{"compound": "Zn2HgSSe2", "space_group": "I-4m2", "method": "r2SCAN", "electron effective mass m* [m_0]": 0.09}